Simulation summary

Compound & System & Theory & Remark & Result \\
\hline
amorphous InGaZnO$_{4}$ (a-InGaZnO$_{4}$) & Zn atom (neighbours O at 1.97, 2.05 and 2.18 Å; H at 1.72 and 1.77 Å; nearest metal Zn at 2.69 Å; 1.7 Å from the defect) at an O vacancy holding two H (charge 0; as two H on metals; the missing O was bonded to 1 Ga and 3 Zn; nearest metals Zn at 1.7 Å, Zn at 1.9 Å, Zn at 2.5 Å, Ga at 3.1 Å and In at 3.4 Å) & HSE06 ΔSCF on r²SCAN geometries & not checked against measurements; a learned potential made the glass & Zn 2p core-level shift (CLS) from the mean Zn binding energy in the pristine film 0.11 eV \\
model 2 of an amorphous SiO$_{2}$ film on amorphous InGaZnO$_{4}$ & Zn atom (bonded to 5 O at 1.96 to 2.21 Å; 5.1 Å into the amorphous InGaZnO4 from the interface) in a stack & PBEsol ΔSCF on HSE06 geometries & atoms' shifts narrowly missed their lab check; one small model of the interface & zinc 2p binding energy minus its average over the interior of the amorphous InGaZnO$_{4}$ layer -0.19 eV; initial-state Zn 2p core-level shift with respect to the average line position inside the a-InGaZnO$_{4}$ -0.23 eV; final-state part of the Zn 2p CLS (vs. a-InGaZnO$_{4}$ interior mean) 0.04 eV \\
indium zinc oxide (amorphous, 1 In per 3 Zn) & Zn atom (with a share of the trapped electrons; neighbours O at 1.94, 2.06 and 2.33 Å; nearest metal Zn at 2.44 Å; 2.71 Å from the defect) at interstitial H (charge -1; as a hydroxyl; nearest metals Zn at 2.2 Å, Zn at 2.4 Å, Zn at 2.4 Å, In at 2.6 Å and Zn at 2.7 Å) & LAK ΔSCF on r²SCAN geometries & not checked against measurements; a learned potential made the glass; it may ionize in a larger cell; metals trap two of the electrons, and in HSE06 such forms are almost never as stable as charge +1; includes a lasting rearrangement of the glass; without the cell's charged background, about 0.2 eV higher per unit of positive charge & Zn 2p core-level shift (CLS) from the mean Zn binding energy in the pristine film 0.08 eV \\
amorphous In-Ga-Zn oxide (In:Ga:Zn = 2:2:1) & Zn atom (neighbours O at 1.94, 2.01, 2.06 and 2.13 Å; H at 1.91 Å; nearest metal Zn at 2.99 Å; 1.91 Å from the defect) at interstitial H (charge -1; as H on metal; nearest metals Zn at 1.9 Å, In at 1.9 Å, In at 2.1 Å, In at 3.2 Å and In at 3.3 Å) & HSE06 ΔSCF on r²SCAN geometries & not checked against measurements; a learned potential made the glass; usually not the lowest form at this charge; without the cell's charged background, about 0.2 eV higher per unit of positive charge & Zn 2p core-level shift (CLS) from the mean Zn binding energy in the pristine film -0.43 eV \\
amorphous In-Zn oxide (In:Zn = 2:1) & Zn atom (neighbours O at 1.94, 1.95 and 1.97 Å; H at 1.78 Å; nearest metal Zn at 2.97 Å; 1.78 Å from the defect) at an O vacancy holding two H (charge 0; as two H on metals; the missing O was bonded to 2 In and 2 Zn; nearest metals In at 2.1 Å, Zn at 2.2 Å, Zn at 2.3 Å, In at 2.3 Å and Zn at 3.3 Å) & LAK ΔSCF on r²SCAN geometries & not checked against measurements; a learned potential made the glass & Zn 2p core-level shift (CLS) from the mean Zn binding energy in the pristine film 0.07 eV \\
zinc(II) oxide & Zn-site Mg (Mg$_{Zn}$), charge 0, atom: Zn with 4 O at 1.97 to 1.98 Å, 3.2 Å from the defect & r²SCAN ΔSCF & such values missed their lab check, which had only other elements & ΔBE(Zn 2p) vs. defect-free bulk 0.02 eV; initial-state Zn 2p binding-energy shift with respect to the pristine crystal 0.01 eV; final-state term of the Zn 2p CLS (referenced to the defect-free bulk) 0.01 eV \\
amorphous In-Ga-Zn oxide (In:Ga:Zn = 1:3:6) & Zn atom (with a share of the trapped electrons; neighbours O at 1.90, 2.00 and 2.01 Å; nearest metal In at 2.60 Å; 2.64 Å from the defect) at interstitial H (charge -1; as a hydroxyl; nearest metals Zn at 2.4 Å, Ga at 2.4 Å, Zn at 2.6 Å, Ga at 2.9 Å and Zn at 3.2 Å) & r²SCAN ΔSCF & not checked against measurements; a learned potential made the glass; it may ionize in a larger cell; metals trap two of the electrons, and in HSE06 such forms are almost never as stable as charge +1; without the cell's charged background, about 0.2 eV higher per unit of positive charge & Zn 2p core-level shift (CLS) from the mean Zn binding energy in the pristine film -0.30 eV \\
a-HfO$_{2}$-coated a-InGaZn$_{4}$O$_{7}$ & Zn atom (bonded to 4 O at 1.95 to 2.06 Å; 3.2 Å from the defect's centre; 1.8 Å into the amorphous InGaZn4O7 from the interface) at an O vacancy with added 2 H (charge +4; 1.2 Å into the amorphous InGaZn4O7 from the interface) in a stack & r²SCAN ΔSCF on HSE06 geometries & atoms' shifts narrowly missed their lab check; one small model of the interface; includes a wider rearrangement of the stack; the passivant doesn't stay bonded at the defect & ΔBE (Zn 2p, same atom, with defect minus without) 0.78 eV \\
amorphous In-Ga-Zn oxide (In:Ga:Zn = 4:2:3) & Zn atom (neighbours O at 1.85, 1.90 and 2.04 Å; nearest metal Ga at 3.15 Å; 1.81 Å from the defect) at an O vacancy (charge +2; the missing O was bonded to 2 In, 1 Ga and 1 Zn; nearest metals Zn at 1.8 Å, Ga at 2.5 Å, In at 2.6 Å, In at 2.7 Å and Zn at 3.5 Å) & LAK ΔSCF on r²SCAN geometries & not checked against measurements; a learned potential made the glass; the structure isn't a minimum in HSE06; without the cell's charged background, about 0.2 eV higher per unit of positive charge & Zn 2p core-level shift (CLS) from the mean Zn binding energy in the pristine film 0.66 eV \\
amorphous oxide with a metal composition of In:Ga:Zn = 1:1:2 & Zn atom (with a share of the trapped electrons; neighbours O at 1.94, 1.99 and 1.99 Å; nearest metal In at 2.53 Å; 4.38 Å from the defect) at interstitial H (charge -1; as a hydroxyl; nearest metals Zn at 2.6 Å, Zn at 2.6 Å, Ga at 2.6 Å, Ga at 2.6 Å and In at 2.9 Å) & HSE06 ΔSCF on r²SCAN geometries & not checked against measurements; a learned potential made the glass; metals trap two of the electrons, and in HSE06 such forms are almost never as stable as charge +1; includes a lasting rearrangement of the glass; without the cell's charged background, about 0.2 eV higher per unit of positive charge & Zn 2p core-level shift (CLS) from the mean Zn binding energy in the pristine film 0.20 eV \\
amorphous In-Ga-Zn oxide (In:Ga:Zn = 2:1:1) & nearest metal to an H on metal at interstitial H (charge -1) & LAK ΔSCF on r²SCAN geometries & not checked against measurements; a learned potential made the glass; without the cell's charged background, about 0.2 eV higher per unit of positive charge; some sites include a lasting rearrangement of the glass; most sites probably have a lower form & ΔBE(Zn 2p) relative to the Zn mean in the defect-free film (max of 10 Zn sites) 0.22 eV \\
amorphous oxide with a metal composition of In:Ga:Zn = 4:1:1 & Zn atom (neighbours O at 1.90, 1.97 and 2.01 Å; H at 1.65 Å; nearest metal Ga at 2.89 Å; 1.65 Å from the defect) at interstitial H (charge -1; as H on metal; nearest metals Zn at 1.7 Å, Ga at 1.7 Å, Zn at 2.3 Å, Zn at 2.7 Å and Ga at 3.1 Å) & LAK ΔSCF on r²SCAN geometries & not checked against measurements; a learned potential made the glass; usually not the lowest form at this charge; without the cell's charged background, about 0.2 eV higher per unit of positive charge & Zn 2p core-level shift (CLS) from the mean Zn binding energy in the pristine film 0.09 eV \\
amorphous In-Ga-Zn oxide (In:Ga:Zn = 1:3:2) & Zn atom (with a share of the trapped electrons; neighbours O at 1.98, 1.99 and 2.02 Å; nearest metal Ga at 2.36 Å; 4.23 Å from the defect) at an O vacancy holding one H (charge -1; as H on metal; the missing O was bonded to 2 In, 1 Ga and 1 Zn; nearest metals Ga at 1.8 Å, In at 1.9 Å, Zn at 2.6 Å, In at 3.0 Å and Ga at 3.6 Å) & LAK ΔSCF on r²SCAN geometries & not checked against measurements; a learned potential made the glass; it may ionize in a larger cell; metals trap two of the electrons, and in HSE06 such forms are almost never as stable as charge +1; without the cell's charged background, about 0.2 eV higher per unit of positive charge & Zn 2p core-level shift (CLS) from the mean Zn binding energy in the pristine film -0.91 eV \\
amorphous Ga-Zn oxide (Ga:Zn = 1:5) & Zn atom (neighbours O at 1.96, 2.03 and 2.03 Å; H at 1.65 Å; nearest metal Zn at 2.77 Å; 1.65 Å from the defect) at interstitial H (charge -1; as H on metal; nearest metals Zn at 1.6 Å, Zn at 1.8 Å, Zn at 2.6 Å, Ga at 2.9 Å and Zn at 3.2 Å) & HSE06 ΔSCF on r²SCAN geometries & not checked against measurements; a learned potential made the glass; usually not the lowest form at this charge; without the cell's charged background, about 0.2 eV higher per unit of positive charge & Zn 2p core-level shift (CLS) from the mean Zn binding energy in the pristine film 0.16 eV \\
amorphous oxide with a metal composition of In:Ga:Zn = 1:1:4 & Zn atom (neighbours O at 1.92, 1.96 and 1.98 Å; H at 1.68 Å; nearest metal Zn at 2.89 Å; 1.68 Å from the defect) at an O vacancy holding one H (charge -1; as H on metal; the missing O was bonded to 1 In and 2 Zn; nearest metals Zn at 1.9 Å, Zn at 1.9 Å, In at 2.5 Å, Zn at 3.0 Å and Ga at 3.1 Å) & r²SCAN ΔSCF & not checked against measurements; a learned potential made the glass; metals trap two of the electrons, and in HSE06 such forms are almost never as stable as charge +1; includes a lasting rearrangement of the glass; without the cell's charged background, about 0.2 eV higher per unit of positive charge & Zn 2p core-level shift (CLS) from the mean Zn binding energy in the pristine film 0.14 eV \\
indium zinc oxide (amorphous, 1 In per 2 Zn) & Zn atom (neighbours O at 1.90, 1.91 and 1.95 Å; H at 1.85 Å; nearest metal In at 3.04 Å; 1.85 Å from the defect) at an O vacancy holding two H (charge +2; as one H on metal and a hydroxyl; the missing O was bonded to 2 In and 2 Zn; nearest metals Zn at 1.9 Å, In at 2.0 Å, In at 2.3 Å, Zn at 3.0 Å and Zn at 3.5 Å) & LAK ΔSCF on r²SCAN geometries & not checked against measurements; a learned potential made the glass; without the cell's charged background, about 0.2 eV higher per unit of positive charge & Zn 2p core-level shift (CLS) from the mean Zn binding energy in the pristine film 0.35 eV \\
indium zinc oxide (amorphous, 1 In per 1 Zn) & Zn atom (neighbours O at 1.95, 1.98 and 2.12 Å; H at 1.63 Å; nearest metal In at 2.95 Å; 1.63 Å from the defect) at an O vacancy holding one H (charge +1; as H on metal; the missing O was bonded to 1 In and 3 Zn; nearest metals Zn at 1.9 Å, Zn at 2.0 Å, Zn at 2.1 Å, Zn at 2.7 Å and In at 3.0 Å) & HSE06 ΔSCF on r²SCAN geometries & not checked against measurements; a learned potential made the glass; includes a lasting rearrangement of the glass; without the cell's charged background, about 0.2 eV higher per unit of positive charge & Zn 2p core-level shift (CLS) from the mean Zn binding energy in the pristine film 0.25 eV \\
a-Al$_{2}$O$_{3}$-coated a-InGaZn$_{4}$O$_{7}$ & Zn atom (bonded to 1 H at 1.69 Å and 3 O at 1.92 to 1.98 Å; bonded to the added H; 1.4 Å into the amorphous InGaZn4O7 from the interface) at an O vacancy with added 2 H (charge +2; 1.4 Å into the amorphous Al2O3 from the interface) in a stack & HSE06 ΔSCF & atoms' shifts narrowly missed their lab check; one small model of the interface; includes a wider rearrangement of the stack & zinc 2p binding energy minus its average over the interior of the amorphous InGaZn$_{4}$O$_{7}$ lacking the defect 0.73 eV \\
amorphous In-Zn oxide (In:Zn = 5:1) & Zn atom (neighbours O at 1.95, 1.98, 2.06 and 2.17 Å; nearest metal Zn at 2.72 Å; 2.54 Å from the defect) at an O vacancy (charge +2; the missing O was bonded to 3 In and 1 Zn; nearest metals Zn at 2.5 Å, In at 2.6 Å, In at 2.7 Å, In at 2.7 Å and In at 3.0 Å) & LAK ΔSCF on r²SCAN geometries & not checked against measurements; a learned potential made the glass; without the cell's charged background, about 0.2 eV higher per unit of positive charge & Zn 2p core-level shift (CLS) from the mean Zn binding energy in the pristine film 0.97 eV \\
a-HfO$_{2}$-coated a-InGaZnO$_{4}$ & Zn atom (bonded to 5 O at 1.98 to 2.25 Å; 6.8 Å into the amorphous InGaZnO4 from the interface) in a stack & r²SCAN ΔSCF on HSE06 geometries & atoms' shifts narrowly missed their lab check; one small model of the interface & zinc 2p binding energy minus its average over the interior of the amorphous InGaZnO$_{4}$ layer 0.01 eV \\
indium zinc oxide (amorphous, 1 In per 5 Zn) & Zn atom (with a share of the trapped electrons; neighbours O at 1.92, 1.94 and 1.98 Å; nearest metal Zn at 2.69 Å; 2.18 Å from the defect) at an O vacancy (charge 0; the missing O was bonded to 3 In and 2 Zn; nearest metals In at 1.5 Å, Zn at 2.2 Å, Zn at 2.3 Å, In at 2.6 Å and In at 2.6 Å) & LAK ΔSCF on r²SCAN geometries & not checked against measurements; a learned potential made the glass & Zn 2p core-level shift (CLS) from the mean Zn binding energy in the pristine film -0.41 eV \\
amorphous HfO2 on amorphous In3GaZn2O8 & Zn atom (bonded to 3 O at 1.91 to 2.01 Å and 1 N at 2.07 Å; bonded to the added N; 1.4 Å into the amorphous In3GaZn2O8 from the interface) at N on O's site with added H (charge 0; 2.4 Å into the amorphous In3GaZn2O8 from the interface) in a stack & PBEsol ΔSCF on HSE06 geometries & atoms' shifts narrowly missed their lab check; one small model of the interface; a lower structure may be missing & zinc 2p binding energy minus its average over the interior of the amorphous In$_{3}$GaZn$_{2}$O$_{8}$ lacking the defect -0.03 eV; Zn 2p core-level shift in the initial-state approximation, relative to the average for atoms inside the amorphous In$_{3}$GaZn$_{2}$O$_{8}$ in the absence of the defect 0.20 eV; final-state shift ΔE$_{FS}$(Zn 2p) vs. the mean line inside a-In$_{3}$GaZn$_{2}$O$_{8}$ without the defect -0.23 eV \\
amorphous oxide with a metal composition of In:Ga:Zn = 1:2:1 & Zn atom (neighbours O at 1.92, 2.04 and 2.05 Å; H at 1.61 Å; nearest metal Ga at 3.00 Å; 1.61 Å from the defect) at interstitial H (charge -1; as H on metal; nearest metals Zn at 1.6 Å, In at 2.2 Å, Ga at 2.2 Å, Ga at 3.3 Å and Zn at 3.6 Å) & LAK ΔSCF on r²SCAN geometries & not checked against measurements; a learned potential made the glass; usually not the lowest form at this charge; includes a lasting rearrangement of the glass; without the cell's charged background, about 0.2 eV higher per unit of positive charge & Zn 2p core-level shift (CLS) from the mean Zn binding energy in the pristine film -0.11 eV \\
amorphous oxide with a metal composition of In:Ga:Zn = 2:3:1 & Zn atom (neighbours O at 1.93, 1.96, 1.99 and 2.05 Å; nearest metal Ga at 2.98 Å), no defects, quench #2 & HSE06 ΔSCF on r²SCAN geometries & not checked against measurements; a learned potential made the glass & Zn 2p core-level shift (CLS) from the mean Zn binding energy in the pristine film 0.16 eV \\